Crystal; System; Functional; Remark; Result
SiO₂ on the basal planes of 4H-SiC; "O atom (bonded to 2 Si at 1.64 Å with an angle of 123°; 2.6 Å from the defect's centre; 1.7 Å into the amorphous SiO2 from the interface at the C face (000-1) of 4H-SiC) at an O vacancy (charge 0; 4.3 Å into the amorphous SiO2 from the interface at the C face (000-1) of 4H-SiC) in a stack"; r2SCAN ΔSCF on HSE06 geometries; "atoms' shifts narrowly missed their lab check; one small model of the interface"; core-level O 1s binding-energy shift (relative to the same atom without the defect) 0.14 eV
amorphous In-Ga-Zn oxide (In:Ga:Zn = 2:1:3); "O atom (neighbours Zn at 2.00 Å (which has 4 O), In at 2.07 Å (4 O), Zn at 2.13 Å (4 O), In at 2.20 Å (4 O); 3.01 Å from the defect) at an O vacancy holding two H (charge 0; as two H on metals; the missing O was bonded to 4 In; nearest metals In at 2.2 Å, In at 2.3 Å, In at 2.4 Å, In at 2.8 Å and Zn at 3.0 Å)"; r2SCAN ΔSCF; "not checked against measurements; a learned potential made the glass"; core-level O 1s binding-energy shift (relative to its element's mean in the defect-free film) 0.05 eV
a-HfO₂ on a-SiO₂; "O atom (bonded to 3 Hf at 2.03 to 2.11 Å; 2.5 Å from the defect's centre; 3.4 Å into the amorphous HfO2 from the interface) at interstitial O (charge -2; 2.8 Å into the amorphous HfO2 from the interface) in a stack"; HSE06 ΔSCF; "atoms' shifts narrowly missed their lab check; one small model of the interface; includes a wider rearrangement of the stack; atoms move off their sites"; core-level O 1s binding-energy shift (relative to the mean line inside the amorphous HfO2 without the defect) -0.65 eV
amorphous Ga2O3; "O atom (neighbours Ga at 1.83 Å (which has 4 O), Ga at 1.89 Å (5 O), Ga at 2.14 Å (5 O); 1.59 Å from the defect) at an O vacancy (charge +2; the missing O was bonded to 3 Ga; nearest metals Ga at 1.4 Å, Ga at 2.0 Å, Ga at 2.3 Å, Ga at 2.7 Å and Ga at 3.3 Å)"; HSE06 ΔSCF on r2SCAN geometries; "not checked against measurements; a learned potential made the glass; without the cell's charged background, about 0.2 eV higher per unit of positive charge"; core-level O 1s binding-energy shift (relative to its element's mean in the defect-free film) -0.68 eV
SiO2 on Si(001) under 1.5% biaxial compression; "O atom (bonded to 1 H at 1.05 Å and 2 Si at 1.72 Å; bonded to the added H; 4.2 Å into the amorphous SiO2 from the interface) at interstitial H (charge +1; 4.8 Å into the amorphous SiO2 from the interface) in a stack"; PBEsol ΔSCF on HSE06 geometries; "atoms' shifts narrowly missed their lab check; one small model of the interface"; "core-level O 1s binding-energy shift (relative to the same atom without the defect) 2.91 eV; initial-state part of the O 1s shift (relative to the same atom without the defect) 2.92 eV; final-state (screening) part of the O 1s shift (relative to the same atom without the defect) -0.01 eV"
non-crystalline In-Zn oxide of metal composition In:Zn = 2:1; "O atom (neighbours In at 2.00 Å (which has 4 O), In at 2.12 Å (6 O), In at 2.16 Å (6 O); 2.0 Å from the defect) at an O vacancy (charge +2; the missing O was bonded to 3 In and 1 Zn; nearest metals In at 2.0 Å, Zn at 2.4 Å, In at 2.5 Å, In at 2.6 Å and Zn at 3.2 Å)"; HSE06 ΔSCF on r2SCAN geometries; "not checked against measurements; a learned potential made the glass; without the cell's charged background, about 0.2 eV higher per unit of positive charge"; core-level O 1s binding-energy shift (relative to its element's mean in the defect-free film) 0.27 eV
a-HfO₂ on a-In₃GaZn₂O₈; "O atom (bonded to 4 Hf at 2.10 to 2.17 Å; 3.4 Å from the defect's centre; 5.7 Å into the amorphous HfO2 from the interface) at interstitial H (charge +1; 5.6 Å into the amorphous HfO2 from the interface) in a stack"; HSE06 ΔSCF; "atoms' shifts narrowly missed their lab check; one small model of the interface"; core-level O 1s binding-energy shift (relative to the same atom without the defect) 0.39 eV
α-cristobalite SiO2(101) with 4.9 single silanols per nm²; "O atom (in C9H17N2O3Ti; bonded to O and C; accepting an H bond from O) of the adsorbed product of the step O-Ti(C5H5)(NMe2)2* + O3 → O-Ti(NMe2)2(C5H5O3)* (earlier: TiCp(NMe2)3 binds at O-H and loses NMe2 as HNMe2), coverage 0.61 per nm²"; PBEsol ΔSCF on r2SCAN+rVV10 geometries; "not checked against measurements; the product may have lower forms; less sure, as electrons probably drifted into a level that the hole pulls down"; core-level O 1s binding-energy shift (relative to O bonded to O in gaseous O3) -2.18 eV
SiO₂/GaN (polar faces); "O atom (bonded to 1 Si at 1.59 Å and 1 Ga at 1.79 Å with an angle of 129°; 3.7 Å from the defect's centre; 0.9 Å into the amorphous SiO2 from the interface at the Ga face (0001) of GaN) at an N vacancy with added F (charge 0; 0.2 Å into the GaN from the interface at the Ga face (0001) of GaN) in a stack"; PBEsol ΔSCF on HSE06 geometries; "atoms' shifts narrowly missed their lab check; one small model of the interface"; "core-level O 1s binding-energy shift (relative to the mean line inside the amorphous SiO2 without the defect) -1.47 eV; initial-state part of the O 1s shift (relative to the mean line inside the amorphous SiO2 without the defect) -0.56 eV; final-state (screening) part of the O 1s shift (relative to the mean line inside the amorphous SiO2 without the defect) -0.91 eV"
non-crystalline Al₂O₃ on (001)-oriented In₂O₃ in the bixbyite structure; "O atom (bonded to 1 H at 0.98 Å, 1 Fe at 2.18 Å and 2 In at 2.32 to 2.37 Å; bonded to the added H and Fe; 4.5 Å into the bixbyite In2O3 from the interface) at Fe on In's site with added H (charge +1; spin moment 5 μB; 3.8 Å into the bixbyite In2O3 from the interface) in a stack"; r2SCAN ΔSCF on HSE06 geometries; "atoms' shifts narrowly missed their lab check; one small model of the interface; the mean of any spin-split line"; core-level O 1s binding-energy shift (relative to the mean line inside the bixbyite In2O3 without the defect) 1.91 eV
La₂O₃(0001) (hexagonal, hydroxylated, 10.0 OH/nm²); "O atom (in C7H12HfNO; bonded to H and Hf, and to La of the surface; accepting an H bond from O) of the adsorbed product of the step O-Hf(C5H5)(NMe2)2* + H2O → O-Hf(C5H5)(NMe2)(OH)* + HNMe2 (earlier: HfCp(NMe2)3 binds at O-H and loses NMe2 as HNMe2), coverage 0.83 per nm²"; r2SCAN ΔSCF on r2SCAN+rVV10 geometries; "its lab check passed, but had no case like this; one of several forms of this termination; the surface is metastable, as it has a lower form; the substrate's O line converged slowly; the product may have lower forms; a little less sure, as it converged slowly"; "core-level O 1s binding-energy shift (relative to the substrate's own line) 2.97 eV; final-state (screening) part of the O 1s shift (relative to the substrate's own line) 1.44 eV"
bare Ir(111); O atom (bonded to N) of intact adsorbed Co(CO)3(NO), coverage 0.98 per nm²; RPBE ΔSCF on r2SCAN+rVV10 geometries; "not checked against measurements; at best metastable, as a reacted form is lower; a charge-transfer final state, so the main line may lie higher"; core-level O 1s binding-energy shift (relative to O bonded to N in gaseous Co(CO)3(NO), after adding the adsorbate-free surface's work function) -2.00 eV
Hf₀.₅Zr₀.₅O₂-on-SiO₂ dielectric stack on the (001) surface of silicon; "O atom (bonded to 2 Si at 1.64 to 1.67 Å with an angle of 141°; 3.4 Å from the defect's centre; 1.0 Å into the amorphous SiO2 from the Si/SiO2 interface at the channel's upper face) at a Si dangling bond (backed by three Si) (charge 0; spin moment 1 μB; 0.6 Å into the Si from the Si/SiO2 interface at the channel's upper face) in a stack"; PBEsol ΔSCF on HSE06 geometries; "atoms' shifts narrowly missed their lab check; one small model of the interface; the mean of any spin-split line"; core-level O 1s binding-energy shift (relative to the mean line inside the amorphous SiO2 on the channel's upper face without the defect) -0.74 eV
HfO₂-on-SiO₂ dielectric stack on the (001) surface of silicon; "O atom (bonded to 1 Si at 1.66 Å and 2 Hf at 2.11 to 2.28 Å; 4.7 Å from the defect's centre; 0.4 Å into the amorphous SiO2 from the SiO2/HfO2 interface nearest the channel's upper face) at an O vacancy (charge 0; 0.5 Å into the amorphous SiO2 from the SiO2/HfO2 interface nearest the channel's upper face) in a stack"; HSE06 ΔSCF; "atoms' shifts narrowly missed their lab check; one small model of the interface; a final state kept from drawing electrons into an empty level"; core-level O 1s binding-energy shift (relative to the same atom without the defect) 1.22 eV
pristine W(110); "O atom (in ClOW; bonded to W, and to W of the surface) of reacted WOCl4 (split into ClOW (on W) and 3 × Cl (on W)), coverage 0.88 per nm²"; RPBE ΔSCF on r2SCAN+rVV10 geometries; "not checked against measurements; other products may be lower"; core-level O 1s binding-energy shift (relative to O bonded to W in gaseous WOCl4, after adding the adsorbate-free surface's work function) -3.88 eV
orthorhombic Hf0.5Zr0.5O2 between W(001) electrodes; "O atom (bonded to 2 Hf at 2.11 to 2.26 Å and 2 Zr at 2.20 to 2.32 Å; 2.7 Å from the defect's centre; 3.8 Å into the orthorhombic Hf0.5Zr0.5O2 from the electrode's outer plane that the polarization points towards) at an O vacancy (4.1 Å into the orthorhombic Hf0.5Zr0.5O2 from the electrode's outer plane that the polarization points towards) in a stack"; r2SCAN ΔSCF; "atoms' shifts narrowly missed their lab check; one small model of the interface; the shift's zero is unsure by a few tenths of an eV"; core-level O 1s binding-energy shift (relative to the mean line 3 to 5.5 Å from the metal in the orthorhombic Hf0.5Zr0.5O2 without the defect) 0.08 eV
a-SiO₂ on a-InGaZnO₄; "O atom (bonded to 1 H at 0.97 Å, 1 Zn at 2.12 Å and 2 In at 2.16 to 2.26 Å; bonded to the added H; 2.1 Å into the amorphous InGaZnO4 from the interface) at a Ga vacancy with added 2 H (charge +1; 2.1 Å into the amorphous InGaZnO4 from the interface) in a stack"; HSE06 ΔSCF; "atoms' shifts narrowly missed their lab check; one small model of the interface; includes a wider rearrangement of the stack; an unsure alignment; atoms move off their sites"; core-level O 1s binding-energy shift (relative to the mean line inside the amorphous InGaZnO4 without the defect) 1.75 eV
chlorinated rutile TiO2(110), with 2.6 terminal Cl and 2.6 bridging Cl per nm²; "O atom (bonded to H and C, and to Ti of the surface; donating an H bond to Cl) of intact adsorbed MeOH, coverage 0.87 per nm²"; r2SCAN ΔSCF on r2SCAN+rVV10 geometries; not checked against measurements; "core-level O 1s binding-energy shift (relative to O bonded to H and C in gaseous MeOH) 0.26 eV; initial-state part of the O 1s shift (relative to O bonded to H and C in gaseous MeOH) 2.79 eV; final-state (screening) part of the O 1s shift (relative to O bonded to H and C in gaseous MeOH) -2.53 eV"
amorphous In-Ga-Zn oxide (In:Ga:Zn = 4:2:3); O atom (of those within 4 Å) whose 1s level changes most at an O vacancy (charge 0); r2SCAN ΔSCF; "not checked against measurements; a learned potential made the glass; some sites may ionize in a larger cell; some sites include a lasting rearrangement of the glass"; core-level O 1s binding-energy shift (relative to its element's mean in the defect-free film, mean over the 4 sites where it's bonded to 1 In, 1 Ga and 1 Zn) -0.43 eV
non-crystalline In-Ga oxide of metal composition In:Ga = 1:5; "O atom (neighbours Ga at 1.82 Å (which has 4 O), Ga at 1.97 Å (4 O), In at 2.10 Å (5 O); 2.28 Å from the defect) at an O vacancy (charge +2; the missing O was bonded to 1 In and 2 Ga; nearest metals Ga at 2.2 Å, In at 2.3 Å, Ga at 2.7 Å, Ga at 2.9 Å and Ga at 3.3 Å)"; LAK ΔSCF on r2SCAN geometries; "not checked against measurements; a learned potential made the glass; without the cell's charged background, about 0.2 eV higher per unit of positive charge"; core-level O 1s binding-energy shift (relative to its element's mean in the defect-free film) 0.73 eV
amorphous Al2O3 between Mo(110) electrodes with 6.2 more O per nm²; "O atom (bonded to 3 Mo at 2.07 to 2.18 Å; 3.3 Å from the defect's centre; 1.3 Å outside the electrode's outer plane) at Ti on Al's site (2.3 Å into the amorphous Al2O3 from the electrode's outer plane) in a stack"; LAK ΔSCF on r2SCAN geometries; "atoms' shifts narrowly missed their lab check; one small model of the interface; the stack has a lower, rebuilt form; includes a wider rearrangement of the stack; atoms move off their sites"; core-level O 1s binding-energy shift (relative to the same atom without the defect) -0.79 eV
pristine Cu(111); O atom (bonded to C and Al, and to Cu of the surface) of intact adsorbed AlMe2(OiPr), coverage 0.67 per nm²; RPBE ΔSCF on r2SCAN+rVV10 geometries; not checked against measurements; core-level O 1s binding-energy shift (relative to O bonded to C and Al in gaseous AlMe2(OiPr), after adding the adsorbate-free surface's work function) -1.23 eV
non-crystalline Ga-Zn oxide of metal composition Ga:Zn = 1:1; O atom (of those within 4 Å) whose 1s level changes most at an O vacancy holding two H (charge 0); LAK ΔSCF on r2SCAN geometries; "not checked against measurements; a learned potential made the glass; some sites include a lasting rearrangement of the glass"; "core-level O 1s binding-energy shift (relative to its element's mean in the defect-free film, mean over 8 sites) 0.05 eV; core-level O 1s binding-energy shift (relative to its element's mean in the defect-free film, lowest of 8 sites) -0.89 eV; core-level O 1s binding-energy shift (relative to its element's mean in the defect-free film, highest of 8 sites) 0.54 eV; scatter (1σ) of the core-level O 1s binding-energy shift (over 8 sites) 0.52 eV"
amorphous InGaZnO4; hydroxyl's O at interstitial H (charge +1); LAK ΔSCF on r2SCAN geometries; "a learned potential made the glass; without the cell's charged background, about 0.2 eV higher per unit of positive charge; some sites aren't minima in HSE06; some sites include a lasting rearrangement of the glass"; "core-level O 1s binding-energy shift (relative to its element's mean in the defect-free film, mean over the 7 sites where it's bonded to 2 In and 1 Ga) 1.78 eV; core-level O 1s binding-energy shift (relative to its element's mean in the defect-free film, mean over the 9 sites where it's bonded to 1 In and 1 Ga) 1.29 eV"
amorphous mixed oxide of indium, gallium and zinc in the atomic proportions 3:2:1; "O atom (neighbours Ga at 1.83 Å (which has 4 O), In at 2.08 Å (5 O), In at 2.23 Å (6 O); 2.41 Å from the defect) at an O vacancy holding one H (charge -1; as H on metal; the missing O was bonded to 2 In and 2 Ga; nearest metals Ga at 1.7 Å, Ga at 1.9 Å, In at 2.9 Å, In at 3.4 Å and In at 3.4 Å)"; HSE06 ΔSCF on r2SCAN geometries; "not checked against measurements; a learned potential made the glass; it may ionize in a larger cell; metals trap two of the electrons, and in HSE06 such forms are almost never as stable as charge +1; includes a lasting rearrangement of the glass; without the cell's charged background, about 0.2 eV higher per unit of positive charge"; core-level O 1s binding-energy shift (relative to its element's mean in the defect-free film) 0.50 eV
monoclinic HfO₂; complex formed by a substitutional Ca impurity at the Hf site and a substitutional Zr impurity at the Hf site, charge -2, atom: O with 1 Zr at 1.96 Å, 1 Hf at 2.05 Å and 1 Ca at 2.21 Å, 2.0 Å from the defect; HSE06 ΔSCF on r2SCAN geometries; such values missed their lab check; "core-level O 1s binding-energy shift (relative to the same site in the perfect crystal) -1.03 eV; core-level O 1s binding-energy shift (relative to the mean over O's sites in the perfect crystal) -1.29 eV"
HfO₂ on (001)-oriented Ge; "O atom (bonded to 3 Hf at 2.06 to 2.26 Å; 4.0 Å from the defect's centre; 3.0 Å into the amorphous HfO2 from the interface) at a Ge dangling bond (backed by three Ge) with added Cl (charge 0; 0.2 Å into the amorphous HfO2 from the interface) in a stack"; r2SCAN ΔSCF on HSE06 geometries; "atoms' shifts narrowly missed their lab check; one small model of the interface; includes a wider rearrangement of the stack"; core-level O 1s binding-energy shift (relative to the mean line inside the amorphous HfO2 without the defect) -0.36 eV
amorphous In-Zn oxide (In:Zn = 1:2); "O atom (neighbours Zn at 1.96 Å (which has 4 O), In at 2.06 Å (5 O), In at 2.09 Å (6 O); 2.58 Å from the defect) at an O vacancy with two H 4.3 Å away (charge 0; as two H on metals; the missing O was bonded to 4 In; the metals nearest to the vacant site are In at 2.2 Å, In at 2.7 Å, In at 2.7 Å, In at 2.9 Å and Zn at 3.0 Å)"; LAK ΔSCF on r2SCAN geometries; "not checked against measurements; a learned potential made the glass; includes a lasting rearrangement of the glass"; core-level O 1s binding-energy shift (relative to its element's mean in the defect-free film) -0.15 eV
amorphous In-Ga-Zn oxide (In:Ga:Zn = 10:1:1); "O atom (neighbours Ga at 1.86 Å (which has 4 O), In at 2.18 Å (5 O), In at 2.41 Å (5 O), In at 2.42 Å (6 O); 2.45 Å from the defect) at interstitial H (charge -1; as H on metal; nearest metals In at 1.9 Å, In at 2.1 Å, Ga at 2.3 Å, Ga at 2.6 Å and In at 2.8 Å)"; HSE06 ΔSCF on r2SCAN geometries; "not checked against measurements; a learned potential made the glass; usually not the lowest form at this charge; without the cell's charged background, about 0.2 eV higher per unit of positive charge"; core-level O 1s binding-energy shift (relative to its element's mean in the defect-free film) 0.33 eV
amorphous In-Ga oxide (In:Ga = 1:1); "O atom (neighbours Ga at 1.84 Å (which has 4 O), Ga at 1.84 Å (4 O), In at 2.16 Å (6 O); 3.86 Å from the defect) at an O vacancy (charge 0; the missing O was bonded to 1 In and 2 Ga; nearest metals Ga at 1.4 Å, In at 1.9 Å, Ga at 2.2 Å, In at 3.6 Å and Ga at 3.7 Å)"; HSE06 ΔSCF on r2SCAN geometries; "not checked against measurements; a learned potential made the glass"; core-level O 1s binding-energy shift (relative to its element's mean in the defect-free film) 0.45 eV
a-ZrO₂ on a-Al₂O₃; "O atom (bonded to 3 Al at 1.75 to 1.87 Å; 3.7 Å from the defect's centre; 1.7 Å into the amorphous Al2O3 from the interface) at an O vacancy (charge 0; 3.0 Å into the amorphous Al2O3 from the interface) in a stack"; r2SCAN ΔSCF on HSE06 geometries; "atoms' shifts narrowly missed their lab check; one small model of the interface; includes this model's interface dipole"; core-level O 1s binding-energy shift (relative to the mean line inside the amorphous ZrO2 without the defect) 1.17 eV
a-HfO₂ on a-InGa₃Zn₂O₈; "O atom (bonded to 1 Sn at 1.92 Å, 1 Ga at 1.92 Å and 1 In at 2.07 Å; bonded to the added Sn; 2.3 Å into the amorphous InGa3Zn2O8 from the interface) at Sn on Ga's site with added H (charge +2; 2.3 Å into the amorphous InGa3Zn2O8 from the interface) in a stack"; PBEsol ΔSCF on HSE06 geometries; "atoms' shifts narrowly missed their lab check; one small model of the interface; includes a wider rearrangement of the stack; atoms move off their sites"; "core-level O 1s binding-energy shift (relative to the same atom without the defect) 0.40 eV; initial-state part of the O 1s shift (relative to the same atom without the defect) 0.39 eV; final-state (screening) part of the O 1s shift (relative to the same atom without the defect) 0.01 eV"